## hP12-WB₂ (space group No. 194), (202̄3) slab
DFT (r2SCAN) results
surface energy γ: 2.60 J m-2

## NaAlO₂ (space group No. 92), (101) slab
DFT (r2SCAN) results
surface energy γ: 1.38 J m-2

## Ba₄Be₄Ge₁₉ (space group No. 217), (411) slab
DFT (r2SCAN) results
remark: may be polar
surface energy γ: 1.06 J m-2

## CsBC₇ (space group No. 194), (0001) slab
DFT (PBEsol) results
remark: may be polar
surface energy γ: 0.48 J m-2